Calculated properties

- L10 FeNi: MACE-MPA-0 (machine-learned potential) (remark: doubtful: the cell and its end members may not have kept one structure) enthalpy of mixing ΔH_mix with respect to pure Fm-3m iron and Fm-3m nickel -110.2 meV per atom